Calculations on LiAlPBr in P6_3mc with PET-MAD-S 1.6 (machine-learned potential) yield a lowest Γ-point phonon frequency excluding acoustic modes (imaginary reported as negative) of -63.84 1/cm.